Computed values

formula; case; functional; remark; result
SiHCl2_ad on the NiSi(111) facet terminated by both Ni and Si and already bearing Cl adatoms at an areal density of 6.9 nm⁻²; slab area 1.16 × 10⁻¹⁴ cm² per cell; optB88-vdW//rev-vdW-DF2; the same calculation in rev-vdW-DF2 missed its lab check on clean surfaces; "formation energy (against HCl(g), SiH4(g) and H2(g)) -1.82 eV; change in adsorption energy from the clean surface (positive if weaker) 0.93 eV"
C vacancy near the interface of a SiO2 layer on 4H-SiC(1-100); 0.2 Å into the 4H-SiC from interface 1, at a site bonded to 1 O + 3 Si, Fermi level at the VBM of 4H-SiC, against graphite; r²SCAN; "one site in one model; the defect moves or rebonds away from this site; its rebonding leaves an atom further out short of a bond; not converged with the cell's size; not checked against measurements"; formation energy (charge -2) 4.41 eV
COOH on the Ru(0001) surface at a trimethylenemethane precoverage of 2.9 nm⁻²; 1.02 nm² cell, tmm: trimethylenemethane; r2SCAN+rVV10//rev-vdW-DF2; the same calculation in rev-vdW-DF2 missed its lab check on clean surfaces; "formation energy (against H2O(g), CH4(g) and H2(g)) 1.46 eV; change in adsorption energy from the clean surface (positive if weaker) 0.36 eV"
Pt(PF3)3 on the (111) surface of platinum; -; RPBE//rev-vdW-DF2; "the same calculation in rev-vdW-DF2 missed its lab check; some starts fell apart, so it may be short-lived"; formation energy (against Pt(s), HF(g), PH3(g) and H2(g)) -4.48 eV
self-trapped holes (a peroxide at charge +2) in amorphous Ga-Zn oxide (Ga:Zn = 1:2); on atoms within a few Å of a VBM O site, originally bonded to Zn at 1.94, 1.95, 1.99 and 2.04 Å, E_F at the CBM, relative to the perfect film; HISS; "a learned potential made the glass; not checked against measurements, and a related check on crystals missed; one site in one model"; formation energy (charge +2) 5.68 eV
Ni(CH3N(CH2)CH2CH2N(CH3)CH3) adsorbed on Al-terminated NiAl(100); -; r2SCAN+rVV10//rev-vdW-DF2; the same calculation in rev-vdW-DF2 missed its lab check; formation energy (against Ni(s), CH4(g), NH3(g) and H2(g)) 4.01 eV
O_i point defect near the interface of a-HfO2 on a-In3GaZn2O8; 4.3 Å into the amorphous In3GaZn2O8 from interface 2, bonded to 1 In + 2 O at charge +2, bonded to 3 In + 1 Zn at charge -2, Fermi level at the VBM of amorphous In3GaZn2O8, against O2 molecules; HSE06; "one site in one model; not converged with the cell's size; its depth differs with its charge; not checked against measurements"; formation energy (charge +2) -0.26 eV
interstitial H near the interfaces of the HfO2/SiO2 stack on Si(110); 1.8 Å into the amorphous SiO2 from interface 1, the upper (110) face of Si against SiO2, bonded to 1 O at charge +1, bonded to 1 Hf + 1 Si at charge -1, Fermi level at the VBM of Si, against H2 molecules; HSE06; "one site in one model; the H stays a proton, with its electrons on the stack's own atoms; not checked against measurements"; formation energy (charge 0) 1.50 eV
Sb on Si's site near the interface of SiO2 on Si(001) (model 3); 1.2 Å into the amorphous SiO2 from interface 2, at a site bonded to 4 O, Fermi level at the VBM of Si, against rhombohedral Sb and Si; r²SCAN; "one site in one model; includes a wider rearrangement of the stack; not converged with the cell's size; not checked against measurements"; "formation energy (charge +1) 4.98 eV; formation energy (charge 0) 5.18 eV"
HCOO adsorbed on CO-precovered Mo(110) with 7.1 CO per nm²; slab area 1.12 × 10⁻¹⁴ cm² per cell; optB88-vdW//rev-vdW-DF2; the same calculation in rev-vdW-DF2 missed its lab check on clean surfaces; "formation energy (against H2O(g), CH4(g) and H2(g)) 0.00 eV; change in adsorption energy from the clean surface (positive if weaker) 0.25 eV"
CH2CH on the (100) surface of rhodium; -; rev-vdW-DF2; this method missed its lab check; formation energy (against CH4(g) and H2(g)) 1.24 eV
SiH2CH3 adsorbed on Si-terminated tetragonal MoSi2(112) precovered with 4.0 N(CH3)2 per nm²; 1.24 nm² cell; RPBE//rev-vdW-DF2; the same calculation in rev-vdW-DF2 missed its lab check on clean surfaces; "formation energy (against CH4(g), SiH4(g) and H2(g)) 1.07 eV; change in adsorption energy from the clean surface (positive if weaker) 1.23 eV"
CHCHO on the (100) surface of iridium; -; r2SCAN+rVV10//rev-vdW-DF2; the same calculation in rev-vdW-DF2 missed its lab check; formation energy (against CH4(g), H2O(g) and H2(g)) 1.56 eV
CH3N(CH)CH3 on the Al-terminated (110) surface of D0₂₃ ZrAl3; -; optB88-vdW//rev-vdW-DF2; the same calculation in rev-vdW-DF2 missed its lab check; formation energy (against CH4(g), NH3(g) and H2(g)) 2.60 eV
H interstitial in amorphous In-Sn-Zn-O (In:Sn:Zn = 4:1:1); mean across sites, E_F at CBM, reservoir ½H2; DD-PBE0; "a learned potential made the glass; not checked against measurements"; "formation energy (charge +1) -0.88 eV; formation energy (charge -1, counting only the hydride at -1) 1.27 eV"
SiH2I on I-precovered (5.1 I/nm²) Ru/Si-terminated CsCl-type RuSi(110); slab area 0.97 × 10⁻¹⁴ cm² per cell; optB88-vdW//rev-vdW-DF2; the same calculation in rev-vdW-DF2 missed its lab check on clean surfaces; "formation energy (against SiH4(g), HI(g) and H2(g)) -1.32 eV; change in adsorption energy from the clean surface (positive if weaker) 0.94 eV"
SiHCl2 adsorbed on Co/Si-terminated CoSi(100) precovered with 1.9 ethylcyclopentadienyl groups per square nanometre; slab area 1.56 × 10⁻¹⁴ cm² per cell; optB88-vdW//rev-vdW-DF2; the same calculation in rev-vdW-DF2 missed its lab check on clean surfaces; formation energy (against HCl(g), SiH4(g) and H2(g)) -2.93 eV
Cp adsorbed on Ni-terminated δ-Ni2Si(100) (axes b < a < c) precovered with 15.3 Si per nm²; 1.05 nm² cell; optB88-vdW//rev-vdW-DF2; the same calculation in rev-vdW-DF2 missed its lab check on clean surfaces; "formation energy (against CH4(g) and H2(g)) 5.02 eV; change in adsorption energy from the clean surface (positive if weaker) 0.47 eV"
an O vacancy holding one H in amorphous In-Ga-Sn oxide (In:Ga:Sn = 1:1:1); mean over sites, Fermi level at the conduction band minimum, against ½O2 and ½H2; HSE06; "a learned potential made the glass; not checked against measurements"; formation energy (charge +1) 3.29 eV
H_i point defect near the interface of a-La2O3 on a-HfO2; 0.7 Å from interface 1 in a-La2O3, bonded to 1 O for q = +1 and to 1 Hf + 2 La for q = -1, E_F at the VBM of a-La2O3, relative to H2 molecules; HSE06; "one site in one model; not checked against measurements"; formation energy (charge 0) 2.30 eV
Hf(N(CH3)2)3(NH) adsorbate on the Hf/N-terminated HfN(100) surface; -; RPBE//rev-vdW-DF2; the same calculation in rev-vdW-DF2 missed its lab check; formation energy (against Hf(s), CH4(g), NH3(g) and H2(g)) 3.54 eV
SiCl adsorbed on Si-terminated Mo3Si(110) precovered with 4.4 Cl per nm²; 1.35 nm² cell; optB88-vdW//rev-vdW-DF2; the same calculation in rev-vdW-DF2 missed its lab check on clean surfaces; "formation energy (against SiH4(g), HCl(g) and H2(g)) -1.61 eV; change in adsorption energy from the clean surface (positive if weaker) -0.19 eV"
atomic Si adsorbed on Si-terminated NiSi2(111) precovered with 5.2 CH3 per nm²; slab area 1.15 × 10⁻¹⁴ cm² per cell; r2SCAN+rVV10//rev-vdW-DF2; the same calculation in rev-vdW-DF2 missed its lab check on clean surfaces; "formation energy (against SiH4(g) and H2(g)) 0.12 eV; change in adsorption energy from the clean surface (positive if weaker) 0.10 eV"
atomic N adsorbed on Sc/Si-terminated ScSi(010) (axes c < a < b); -; RPBE//rev-vdW-DF2; "the same calculation in rev-vdW-DF2 missed its lab check; a site beneath the surface is lower"; formation energy (against NH3(g) and H2(g)) 0.30 eV
V_Ga near the interface of Al2SiO5 with the (0001) face of GaN; 3.5 Å into GaN off interface 1, the Ga polar face (0001) of GaN abutting Al2SiO5, 4 N bonds, Fermi level at the valence-band edge of GaN, Ga referenced to α-Ga; r²SCAN; "one site in one model; includes a wider rearrangement of the stack; not checked against measurements"; formation energy (charge +1) 6.20 eV
O vacancy in amorphous In2O3 (in cells of 150 atoms); mean across sites, E_F at CBM, reservoir ½O2; r²SCAN; "a learned potential made the glass; not checked against measurements; some of its traps are shallow in r2SCAN, and may ionise in a larger cell"; formation energy (charge 0) 3.41 eV
N-on-O substitutional defect near the amorphous HfO2/amorphous SiO2 heterointerface; 1.3 Å into the amorphous HfO2 from interface 1, at a site bonded to 3 Hf, Fermi level at the VBM of amorphous HfO2, against N2 molecules and O2 molecules; HISS; "one site in one model; includes a wider rearrangement of the stack; not checked against measurements"; formation energy (charge +2) -0.01 eV
AlHCp adsorbed on Al/Ru-terminated RuAl(110); -; optB88-vdW//rev-vdW-DF2; "the same calculation in rev-vdW-DF2 missed its lab check; an adsorbate's ring lies on the surface, and has nearly left its metal; some starts fell apart, so it may be short-lived"; formation energy (against Al(s), CH4(g) and H2(g)) 3.08 eV
an O vacancy near the interface of orthorhombic HfO2(100) on amorphous Al2O3; 4.6 Å into the orthorhombic HfO2 from interface 2, at a site bonded to 3 Hf, Fermi level at the VBM of orthorhombic HfO2, against O2 molecules; HSE06; "one site in one model; not checked against measurements"; "formation energy (charge +2) -1.12 eV; formation energy (charge +1) 2.50 eV; formation energy (charge 0) 6.60 eV; formation energy (charge -1) 12.07 eV; formation energy (charge -2) 17.22 eV"
V_O near the HfO2/Ge(001) interface; 1.2 Å into the amorphous HfO2 from interface 1, the upper (001) face of Ge against HfO2, at a site bonded to 1 Ge + 1 Hf, Fermi level at the VBM of Ge, against O2 molecules; r²SCAN; "one site in one model; includes a wider rearrangement of the stack; the defect moves or rebonds away from this site; not converged with the cell's size; a lower structure may be missing; not checked against measurements"; formation energy (charge +2) 0.27 eV